Calculated properties

Q: What does DFT (PBEsol) give for Hf5 N6 Ti1 (P4/mmm)?
A: The density of states within about 0.4 eV of the Fermi level is 0.331 states/eV per atom.